| crystal | space group | theory | DOS at E$_{F}$ [per eV per atom] |
|---|---|---|---|
| CrPd$_{2}$Ag | P4/mmm | r2SCAN meta-GGA | 0.60 |
| YAu$_{6}$Si$_{2}$ | P4/mmm | r2SCAN meta-GGA | 0.31 |
| Ca$_{2}$IrAl$_{3}$ | P6$_{3}$/mmc | r2SCAN meta-GGA | 0.46 |
| CoNiCuGe | F-43m | r2SCAN meta-GGA | 0.32 |
| CaSi$_{2}$ | P6$_{3}$mc | r2SCAN meta-GGA | 0.12 |
| Mg2Ru5SiB2 | P4/mbm | r2SCAN meta-GGA | 0.67 |
| Zr$_{10}$In$_{3}$Bi$_{3}$ | P-62m | r2SCAN meta-GGA | 0.54 |
| Y10Al3Bi3 | P-62m | r2SCAN meta-GGA | 0.57 |
| La$_{2}$RuIrGe$_{4}$ | Amm2 | r2SCAN meta-GGA | 0.55 |
| Ba2PtAuZn | P21/m | r2SCAN meta-GGA | 0.63 |
| LiMgGa$_{4}$ | P-6m2 | r2SCAN meta-GGA | 0.25 |
| MoRu$_{2}$ | C2/m | r2SCAN meta-GGA | 0.75 |
| PrPd2Ga | Pnma | r2SCAN meta-GGA | 0.46 |
| Sr$_{2}$Pd$_{4}$InSi$_{3}$ | P-4m2 | r2SCAN meta-GGA | 0.51 |
| La3GeTe2 | C2/c | r2SCAN+rVV10 | 0.36 |
| Ag3GeI2F6 | C2/m | r2SCAN meta-GGA | 0.47 |
| Ti$_{2}$SiAs$_{3}$ | P-4m2 | r2SCAN meta-GGA | 0.29 |
| Fe$_{12}$N$_{5}$ | P-31m | r2SCAN meta-GGA | 0.60 |
| YNiZn$_{2}$ | Cmcm | r2SCAN meta-GGA | 0.49 |
| Ba$_{7}$Al$_{3}$N$_{2}$ | P2/m | r2SCAN meta-GGA | 0.37 |
| VCrIr$_{2}$ | P4/mmm | r2SCAN meta-GGA | 0.62 |
| Ba2AgZn3Sn4 | P-4m2 | r2SCAN meta-GGA | 0.28 |
| Mn4AuGaC2 | P-6m2 | r2SCAN meta-GGA | 0.14 |
| CaNb$_{2}$F$_{11}$ | Ibam | r2SCAN meta-GGA | 0.084 |
| Ti$_{2}$NbZn | P4/mmm | r2SCAN meta-GGA | 0.76 |
| Mg2AgZn3 | Fmmm | r2SCAN meta-GGA | 0.24 |
| ZnGa$_{3}$Al$_{4}$ | Pmna | r2SCAN meta-GGA | 0.36 |
| W$_{2}$Ir$_{9}$Pd | P4/mmm | r2SCAN meta-GGA | 0.56 |
| ScTiIrZn | F-43m | r2SCAN meta-GGA | 0.49 |
| Sc$_{3}$ZrAl$_{2}$ | P4/mmm | r2SCAN meta-GGA | 0.66 |
| VAl$_{14}$ | P4$_{2}$/mnm | r2SCAN meta-GGA | 0.42 |
| La3Ni2Ga2 | Pbcm | r2SCAN meta-GGA | 0.66 |